{"compound": "Ru: the Ru(0001) surface with 1 Cu, 1 O and 1 H added, structure c6e89b", "method": "PBEsol", "energy from the start [eV]": -1.66}